Computed values

an O vacancy with added 2 F near the interface of GeO2 on Ge(001), 0.4 Å into the amorphous GeO2 from interface 1 | HISS (remark: one site in one model; shallow levels aren't counted) | stable defect charge state q from VBM to CBM of Ge 0.00 e